First-principles data

| compound | symmetry | system | method | remark | result |
|---|---|---|---|---|---|
| AgInSSe | R3m | - | GGA-PBEsol | doubtful | density of states within about 0.4 eV of the Fermi energy 0.226 states/eV per atom |
| CaMg₂ | #194 | - | GGA-PBEsol | - | density of states within about 0.4 eV of the Fermi energy 0.680 states/eV per atom |
| ThCr2Si2-type KNi₂Se₂ | - | neutral missing Ni atom (v_Ni), cell size N_atoms = 25 | SCAN | - | density of states within about 0.4 eV of the Fermi energy 1.042 states/eV per atom |
| O₂W | #70 | - | r²SCAN | - | density of states within about 0.4 eV of the Fermi energy 0.275 states/eV per atom |
| WMoGeSi3 | P4mm | - | BLYP | - | density of states within about 0.4 eV of the Fermi energy 0.139 states/eV per atom |
| MoN₂Ta | #194 | - | r²SCAN | - | density of states within about 0.4 eV of the Fermi energy 0.263 states/eV per atom |
| Ge₂W | #139 | - | r²SCAN | - | density of states within about 0.4 eV of the Fermi energy 0.223 states/eV per atom |
| As₂CdSn | #166 | substitutional Al impurity at the Sn site (Al_Sn), 1 of 7 replaced | GGA-PBEsol | - | density of states within about 0.4 eV of the Fermi energy 0.512 states/eV per atom |
| TaNbW2S8 | P1 | Mo substituting for W (site 2 of 2), 1 in 4 | LDA | doubtful | density of states within about 0.4 eV of the Fermi energy 0.425 states/eV per atom |
| Mg6CrZnO8 | P4/mmm | N substituting for O (next to 4 Mg and 2 Zn), 1 in 16 | GGA-PBE | - | density of states within about 0.4 eV of the Fermi energy 0.038 states/eV per atom; electron spin polarization in an energy window around E_F 99.43 %; total magnetic moment per cell 7 Bohr magnetons; maximum local spin moment 3.232 Bohr magnetons |
| fluorite-type Al₂Pt | - | substitutional Sn impurity at the Al site (Sn_Al), 1 of 16 replaced | LDA | - | density of states within about 0.4 eV of the Fermi energy 0.382 states/eV per atom |
| Al₆Co₂CuNi₂Pt | #25 | - | GGA-PBEsol | - | density of states within about 0.4 eV of the Fermi energy 0.394 states/eV per atom; electron spin polarization in an energy window around E_F 7.83 %; maximum local spin moment 0.473 Bohr magnetons; enthalpy of mixing ΔH_mix from the Pmm2 end members Co₂Ni₃CuAl₆ and Co₂Pt₃CuAl₆ 10.10 meV per atom |